{"compound": "CH3COCHCOCH3 adsorbate layer on the molybdenum (321) surface", "system": "1.67 nm² cell, acac: acetylacetonate", "method": "RPBE//rev-vdW-DF2", "remark": "not checked against measurements; a forced packing, past saturation", "coverage-dependent average formation energy per adsorbate, θ = 4.2 nm⁻², relative to CH4, H2O and H2 in the gas phase [eV]": 5.96, "coverage-dependent average formation energy per adsorbate, θ = 4.8 nm⁻², relative to CH4, H2O and H2 in the gas phase [eV]": 6.48, "coverage-dependent average formation energy per adsorbate, θ = 5.4 nm⁻², relative to CH4, H2O and H2 in the gas phase [eV]": 7.16}